DFT results

Q: What does phonons alone in r2SCAN, at 300 K give for Y2RuGa4Ge2 (yttrium ruthenium gallium germanide) [I4/mmm, No. 139]?
A: The r2SCAN electron mean free path at 300 K is 4.8 nm.